{"compound": "tetragonal CdAlGaS4", "space_group": "I-4", "system": "biaxial ε_∥ = -1%, (110) plane", "method": "PBEsol", "lattice constant c [Å]": 10.06, "density [g/cm³]": 3.652, "mean distance to the nearest neighbour [Å]": 2.303, "strain normal to the (110) plane [%]": 0.686}
{"compound": "tetragonal CdSnO2", "space_group": "P4mm", "method": "PBE+D3(BJ)", "remark": "doubtful", "lattice constant c [Å]": 4.278}
{"compound": "tetragonal Ba2ZrTaO6", "space_group": "P4/mmm", "system": "uniaxial strain ε = -1% along [100]", "method": "PBE", "lattice constant c [Å]": 8.393, "density [g/cm³]": 7.363, "mean distance to the nearest neighbour [Å]": 2.236, "shortest distance from O to its first shell of neighbours [Å]": 2.036, "longest distance from O to its first shell of neighbours [Å]": 2.161, "mean transverse strain [%]": 0.230}
{"compound": "tetragonal gallium phosphate", "space_group": "I-4", "system": "uniaxial strain ε = +2.4% along [110]", "method": "r2SCAN", "lattice constant c [Å]": 7.355, "density [g/cm³]": 3.001, "mean distance to the nearest neighbour [Å]": 1.580, "shortest distance from P to its first shell of neighbours [Å]": 1.531, "longest distance from P to its first shell of neighbours [Å]": 1.532, "mean transverse strain [%]": -0.392, "lab value": "unstrained GaPO4 (α-quartz homeotype, P3121): density 3.57 g/cm³ (single crystal, 298 K)"}